Crystal; Space group; Method; B0 [GPa]; expt.
HgS (mercury sulfide); R3m; DFT-r2SCAN; 58; HgS (phase not stated): bulk modulus 68.6 GPa